Q: What does GFN1-xTB (tight binding) give for rock-salt PbSe (Fm$\bar{3}$m, No. 225) (ε$_{biax}$ = -1% in the (110) plane)?
A: The energy difference ΔE with respect to the unstrained lattice is 2.885 meV/atom and the average in-plane stress (σ$_{xx}$ + σ$_{yy}$)/2 (tensile > 0) is -1.824 GPa.

Task: estimate the DFT (PBEsol) result for Mg$_{6}$ZnO$_{7}$ (R$\bar{3}$m, No. 166).
Answer: electron effective mass 0.42 m_0

Task: estimate the r2SCAN meta-GGA result for Ag$_{2}$CdGeTe$_{2}$Se$_{2}$ (C2, No. 5) (ε$_{biax}$ = -0.75% in the (100) plane).
Answer: lowest q = 0 optical phonon frequency ν$_{opt}$ (minus sign if imaginary) 27.63 cm^-1

Q: What does rMS-RPBEl give for NbCu$_{2}$ (I4/mmm, No. 139) (at the lattice parameters of NbPt$_{2}$)?
A: The electronic DOS in a window of about ±0.2 eV centered on the Fermi energy is 1.022 states/eV per atom and the mean carrier speed at the Fermi energy is 2.860 10⁵ m/s.